Calculated properties

crystal; functional; remark; log10 of the forward rate constant in s⁻¹ (200 °C, per site at unit coverages); log10 of the forward rate constant in s⁻¹ (300 °C, per site at unit coverages); log10 of the forward rate constant in s⁻¹ (400 °C, per site at unit coverages); log10 of the backward rate constant in s⁻¹ (300 °C, per site at unit coverages)
reaction CH3C(C)O* + O* → CH2C(C)O* + OH* on the Mo(110) surface; harmonic transition-state theory on rev-vdW-DF2; this method missed its lab check on barriers; -2.2; 0.3; 2.1; 8.4